First-principles data

LDA run on monoclinic As2 Mo1 (C2/m, No. 12), (0 1 0)-oriented surface, 4.9-Å-thick slab finished: near-Fermi-level density of states (DOS, window half-width ≈ 0.2 eV) = 0.660 states/eV per atom
HSE06 run on orthorhombic Al2 As3 B1 (Imm2, No. 44), (0 1 0)-oriented surface, 11.4-Å-thick slab finished: calculated direct band gap = 1.497 eV
WC run on trigonal C1 Hf2 N4 (P-3m1, No. 164), Bi_Hf defect, sublattice concentration 1/8 finished: calculated largest eigenvalue gap in the neighborhood of the Fermi level = 2.028 eV, calculated E_gap (HOMO-LUMO) = 0.000 eV
r2SCAN run on Cd5Zn5S8Se2 (Cm), neutral Zn vacancy (site 4 of 5), 40-atom cell finished: mean outward relaxation of the nearest neighbours around the defect = -0.073 Å, maximum atomic displacement in the host lattice = 0.236 Å
r2SCAN0 run on hexagonal Ba3 O9 Sr1 Ta2 (P6_3/m, No. 176), S_O defect (5-fold site), sublattice concentration 1/18 finished: calculated largest eigenvalue gap in the neighborhood of the Fermi level = 5.241 eV, calculated E_gap (HOMO-LUMO) = 5.241 eV
rev-vdW-DF2 run on NiZnAs (P4/nmm), neutral Zn-on-Ni antisite, 24-atom cell finished: near-Fermi-level density of states (DOS, window half-width ≈ 0.4 eV) = 0.370 states/eV per atom
HSE06 run on hexagonal Ca1 Cu1 Sb1 (P6_3/mmc, No. 194), (11-20)-oriented surface, 6.6-Å-thick slab finished: CBM depth below vacuum = 3.42 eV
optB86b-vdW run on monoclinic Pt2 S1 Se5 Ta1 (Cm, No. 8), 2D sheet, N = 2 layers finished: near-Fermi-level density of states (DOS, window half-width ≈ 0.2 eV) = 0.466 states/eV per atom
HSE06 run on tetragonal Ge1 Ti1 V1 (I4/mmm, No. 139), (0 0 1)-oriented surface, 6.9-Å-thick slab finished: near-Fermi-level density of states (DOS, window half-width ≈ 0.2 eV) = 0.570 states/eV per atom
HSE06 run on monoclinic Ga3 In1 P2 Sb2 (C2, No. 5) finished: calculated energy band gap = 1.23 eV
r2SCAN+D3(BJ) run on CaHI (P4/nmm), sheet, 3 layers finished: CBM depth below vacuum = 2.69 eV
PBEsol run on tetragonal Co1 Hf4 Zn1 (P4/mmm, No. 123) finished: B_0 = 131 GPa